Calculated properties

Q: What does r2SCAN meta-GGA give for Pb3ZnSTe2Se (Pm, No. 6)?
A: The B0 is 27 GPa.

Q: What does PET-OMat-S (machine-learned potential) give for TiNi2Si6 (P-3m1, No. 164)?
A: The B0 is 128 GPa.

Task: estimate the rVV10 result for TaWReS6 (Cm, No. 8).
Answer: B0 58 GPa

Q: What does DFT (PBEsol) give for MoFe3Co (P1)?
A: The B0 is 229 GPa.

Task: estimate the MACE-MPA-0 (machine-learned potential) result for Mg3CdSc6Ag2 (I4mm).
Answer: B0 57 GPa

Q: What does PET-OMat-S (machine-learned potential) give for SrMgAl4 (P6/mmm)?
A: The B0 is 42 GPa.

Q: What does PET-OMat-S (machine-learned potential) give for Fe2Pd2Ni5 (C2/m, No. 12)?
A: The B0 is 175 GPa.

Task: estimate the HSE06+D3 result for TaNb2Se6H3 (Cm, No. 8).
Answer: B0 47 GPa

Task: estimate the PET-OMat-S (machine-learned potential) result for Nb10FeCo (I4/mmm, No. 139).
Answer: B0 180 GPa

Task: estimate the PET-OMat-S (machine-learned potential) result for HfVZrCrN4 (Pmm2, No. 25).
Answer: B0 232 GPa

Task: estimate the HSE06 hybrid DFT result for chalcopyrite CuGaSe2 (I-42d).
Answer: B0 65 GPa
Experimentally, it has a bulk modulus of 71 GPa (chalcopyrite).

Q: What does MACE-MPA-0 (machine-learned potential) give for Ta5RhPt4 (P4/mmm, No. 123)?
A: The B0 is 260 GPa.

Task: estimate the PET-OMat-S (machine-learned potential) result for MoW2Pt6Cu3 (Cmmm, No. 65).
Answer: B0 210 GPa

Q: What does PET-MAD-S 1.6 (machine-learned potential) give for Ba7Sr4Ca (P-3m1)?
A: The B0 is 8 GPa.

Task: estimate the PET-OMat-S (machine-learned potential) result for Ca4MoW2SeO16 (P2, No. 3).
Answer: B0 74 GPa

Q: What does PET-OMat-S (machine-learned potential) give for V4GaGe (P4/mmm)?
A: The B0 is 165 GPa.

Q: What does PET-OMAD-S (machine-learned potential) give for YPt2Pd3 (R-3m, No. 166)?
A: The B0 is 175 GPa.

Q: What does PET-OMat-S (machine-learned potential) give for SrAuP (P-6m2, No. 187)?
A: The B0 is 66 GPa.

Task: estimate the SevenNet-0 (machine-learned potential) result for KTi3O6 (P2_1/m, No. 11).
Answer: B0 90 GPa

Task: estimate the DFT (PBEsol) result for Rb4SeTe (R-3m).
Answer: B0 14 GPa

Task: estimate the PET-OMat-S (machine-learned potential) result for CoNi2Zn (P4/mmm).
Answer: B0 173 GPa

Task: estimate the PET-OMat-S (machine-learned potential) result for Mn6Fe5Ge (Cmmm, No. 65).
Answer: B0 165 GPa

Task: estimate the PET-MAD-S 1.6 (machine-learned potential) result for MgY2Sc (P4/mmm, No. 123).
Answer: B0 39 GPa

Q: What does SevenNet-0 (machine-learned potential) give for Y2Ta2C3 (C2/m, No. 12)?
A: The B0 is 133 GPa.